mono-F-terminated diamond(100)-(2×1) with one F per dimer atom, etch step (*C)2(*CF)CF + HF(g) → (*C)2CF2 + *CHF (HF breaking the C-C dimer bond), 1.01 nm² supercell by r²SCAN+rVV10 => C-F distance at the transition state (a bond that the reaction forms) 1.92 Å, C-H distance at the transition state (a bond that the reaction forms) 1.15 Å, fluorine–hydrogen separation in the transition state for the bond that breaks 1.52 angstrom, scissile C–C bond length in the transition-state geometry 2.35 angstrom, lower bound on the wavenumber of the unstable (imaginary) mode at the TS 355 cm^-1